formula & system & functional & remark & ΔE_sol (free gas → lowest-energy site, negative if exothermic, median over 5 cells) [eV] \\
\hline
SiO2 in a low-density amorphous state & one NH3 molecule & r2SCAN on r2SCAN+rVV10 geometries & not checked against measurements; the glass is a bond-switching model & -0.55 \\